First-principles data

Task: estimate the r²SCAN+rVV10 on rescaled rev-vdW-DF2 geometries result for outward migration of atomic hydrogen at the silicon-terminated (10-12) surface of TaSi2 (most weakly bound atom of a 9.8 atoms/nm² H adlayer (10 per cell), the rest remaining adsorbed, from its most stable site at a depth of 2.15–4.3 Å to its most stable subsurface site within 2.15 Å of the surface) (remark: not checked against measurements; the saddle leads to a state with another adatom moved; not the effective barrier, as the route passes a lower minimum that would trap the atom).
Answer: transition-state energy relative to the initial state, excluding zero-point energy 0.62 eV

Task: estimate the RPBE on rescaled rev-vdW-DF2 geometries result for H migration toward the interior of CoSi at its Co/Si-terminated (100) facet (1.3 H nm⁻², initial state: lowest-energy site ≤ 2.15 Å deep, final state: lowest-energy site 2.15–4.3 Å deep) (remark: not checked against measurements; not the effective barrier, as the route passes a lower minimum that would trap the atom).
Answer: transition-state energy relative to the initial state, excluding zero-point energy 0.46 eV

Q: What does rev-vdW-DF2 give for inward diffusion of H at the Si-terminated Mo3Si(110) surface (1.5 H atoms/nm², from its most stable site up to 2.15 Å deep to that 2.15 to 4.3 Å deep) (remark: not checked against measurements; not the effective barrier, as the route passes a lower minimum that would trap the atom)?
A: The transition-state energy relative to the initial state, excluding zero-point energy is 0.62 eV.

Q: What does rev-vdW-DF2 give for out-diffusion of O toward the Mo/Si-terminated t-MoSi2(110) surface (most weakly bound atom of a 9.3 atoms/nm² O adlayer (5 per cell), the rest remaining adsorbed, from its most stable site at a depth of 2.15–4.3 Å to its most stable subsurface site within 2.15 Å of the surface) (remark: not checked against measurements; the saddle leads to a state with a displaced host atom; not the effective barrier, as the route passes a lower minimum that would trap the atom)?
A: The transition-state energy relative to the initial state, excluding zero-point energy is 0.37 eV.

Task: estimate the rev-vdW-DF2 result for subsurface H migration toward the (110) surface of W (surface coverage of 15.8 H atoms per nm², 9 per supercell, most weakly adsorbed atom going from its most favorable site no deeper than 2.15 Å to its most favorable surface site, the rest left on the surface) (remark: not checked against measurements; metastable, as a structure with another adatom moved lies lower; the saddle leads to a state with another adatom moved; not the effective barrier, as the route passes a lower minimum that would trap the atom).
Answer: transition-state energy relative to the initial state, excluding zero-point energy 0.08 eV

Q: What does r²SCAN+rVV10 on rescaled rev-vdW-DF2 geometries give for subsurface H migration toward the (10-11) surface of Ru (most weakly bound atom of a 15.1 atoms/nm² H adlayer (10 per cell), the rest remaining adsorbed, from its most stable site at a depth of 2.15–4.3 Å to its most stable subsurface site within 2.15 Å of the surface) (remark: not checked against measurements; not the effective barrier, as the route passes a lower minimum that would trap the atom)?
A: The transition-state energy relative to the initial state, excluding zero-point energy is 0.60 eV.

Task: estimate the rev-vdW-DF2 result for migration of the S atom deeper into NiSi2 at its Si-terminated (111) surface (2.0 S nm⁻², initial state: lowest-energy site ≤ 2.58 Å deep, final state: lowest-energy site 2.58–5.16 Å deep) (remark: not checked against measurements; a host atom moved far off its site; metastable, as a structure with a displaced host atom lies lower; a whole plane shifted sideways, so it may depend on the slab's size; not the effective barrier, as the route passes a lower minimum that would trap the atom).
Answer: transition-state energy relative to the initial state, excluding zero-point energy 0.91 eV

Q: What does r²SCAN+rVV10 on rescaled rev-vdW-DF2 geometries give for outward diffusive transport of N at the mixed Al–Rh termination of RhAl(110) (1.3 N/nm², most stable site at 2.15–4.3 Å depth → most stable site at depth ≤ 2.15 Å) (remark: not checked against measurements; not the effective barrier, as the route passes a lower minimum that would trap the atom)?
A: The transition-state energy relative to the initial state, excluding zero-point energy is 0.41 eV.